At the r2SCAN meta-GGA level, CsUO5SeCl (space group P21/c) shows a shear modulus G of 8.5 GPa, a Young's modulus (Y) of 21.3 GPa, a lateral contraction ratio ν of 0.26, a crystallographic density Dx of 4.73 g/cc, an inverse volume compressibility of 11.5 GPa and a universal anisotropy of 4.0.
At the r2SCAN+rVV10 level, C11H16Cl2CuN4 (space group P-1) shows a shear modulus G of 7.3 GPa, a Young's modulus (Y) of 19.6 GPa, a lateral contraction ratio ν of 0.35, a crystallographic density Dx of 1.77 g/cc, an inverse volume compressibility of 18.2 GPa and a universal anisotropy of 3.3.
According to r2SCAN meta-GGA, Cu6Pd2Ni (space group C2/m) has a shear modulus G of 58.2 GPa, a Young's modulus (Y) of 157 GPa, a lateral contraction ratio ν of 0.35, a crystallographic density Dx of 9.90 g/cc, an inverse volume compressibility of 171 GPa and a universal anisotropy of 1.5.
At the r2SCAN meta-GGA level, BiCu2S3 (space group Fdd2) shows a shear modulus G of 12.3 GPa, a Young's modulus (Y) of 34.3 GPa, a lateral contraction ratio ν of 0.40, a crystallographic density Dx of 5.74 g/cc, an inverse volume compressibility of 50.3 GPa and a universal anisotropy of 2.1.
According to r2SCAN+rVV10, La2Sc2CBi2 (space group I4/mmm) has a shear modulus G of 41.4 GPa, a Young's modulus (Y) of 104 GPa, a lateral contraction ratio ν of 0.26, a crystallographic density Dx of 7.42 g/cc, an inverse volume compressibility of 71.7 GPa and a universal anisotropy of 1.4.
According to r2SCAN meta-GGA, Al3CuCa3Ge2 (space group P-62m) has a shear modulus G of 53.5 GPa, a Young's modulus (Y) of 126 GPa, a lateral contraction ratio ν of 0.18, a crystallographic density Dx of 3.74 g/cc, an inverse volume compressibility of 65.0 GPa and a universal anisotropy of 0.18.
At the r2SCAN meta-GGA level, ordered YIn0.8Ga0.2 (space group P4/mmm) shows a shear modulus G of 26.4 GPa, a Young's modulus (Y) of 69.3 GPa, a lateral contraction ratio ν of 0.32, a crystallographic density Dx of 6.29 g/cc, an inverse volume compressibility of 62.8 GPa and a universal anisotropy of 3.9.
Experiment gives SrSeO4 (monoclinic, P21/c) a density of 4.23 g/cm³. At the r2SCAN meta-GGA level, SrSeO4 (space group I41/a) shows a shear modulus G of 35.5 GPa, a Young's modulus (Y) of 92.3 GPa, a lateral contraction ratio ν of 0.30, a crystallographic density Dx of 4.59 g/cc, an inverse volume compressibility of 76.5 GPa and a universal anisotropy of 0.66.